formula  case  theory  remark  result
clean InP(110) surface  surface P atom (bonded to 3 In, and to Si of the adsorbate; 0.4 Å below the adsorbate-free surface's top heavy atom) beside reacted SiCl4 (split into Cl3Si (on P) and Cl (on In)), adsorbed at an areal density of 0.68/nm²  r²SCAN ΔSCF on r²SCAN+rVV10 geometries  its lab check passed, but had no case like this; other products may be lower  BE(P 2p3/2) relative to E_vac of the surface prior to adsorption (single-line experimental calibration) 134.08 eV; P 2p3/2 binding energy shift relative to the substrate peak 0.75 eV; initial-state P 2p3/2 chemical shift referenced to the substrate signal 0.40 eV; final-state component of the P 2p3/2 CLS (referenced to the substrate line) 0.35 eV
hydroxylated monoclinic ZrO2(-111), with 4.5 bridging OH per nm²  P atom (bonded to 3 O and C) of intact adsorbed BuPO3H2, coverage 0.75 per nm²  r²SCAN ΔSCF on r²SCAN+rVV10 geometries  its lab check passed, but had no case like this; at best metastable, as a reacted form is lower  BE(P 2p3/2) relative to E_vac of the surface prior to adsorption (single-line experimental calibration) 138.22 eV